Simulation summary

With r²SCAN+rVV10, we obtain for the reaction C2H5O* → C2H4 + O* + H* at a full inhibitor layer of ethanol (bound by EtOH → C2H5O* + ½ H2; 6.7 per nm²) on bare TiN(100) slab (1.78 nm² supercell) a length of the new H-N bond in the product of 1.03 Å.

Calculations on the reaction C9H22NO3Si* → C9H20O3Si + NH2* at a full inhibitor layer of (3-aminopropyl)triethoxysilane (bound by APTES → SiC9H22NO3* + H*; 1.7 per nm²) on NH2/NH-terminated amorphous Si3N4 (4.3 NH2/nm², 4.3 NH/nm²) (1.16 nm² supercell) with r²SCAN+rVV10 (remark: its edge-sharing tetrahedra may be unusually reactive; one patch of a glass that a learned potential made; the slab has a lower form) yield a length of the new H-N bond in the product of 1.01 Å.